Simulation summary

We ran r²SCAN+rVV10 on P-6m2 WC(11-20) on Cmcm MgTi2O5(001), fit 2 and found that its minimum interfacial distance is 2.00 Å and its interface dipole potential is 0.374 eV. When Cu(100) grown on Y2Ti2O7(100) is calculated with r²SCAN+rVV10, the minimum interfacial distance is 1.94 Å and the interface dipole potential is 0.678 eV.